| formula | system | theory | shortest bond length Mn-C [Å] | longest bond length Mn-C [Å] |
|---|---|---|---|---|
| gaseous tricarbonyl(methylcyclopentadienyl)manganese (Mn(MeCp)(CO)3) | Mn atom (bonded to 8 C), isolated molecule | r²SCAN+rVV10 | 1.77 | 2.16 |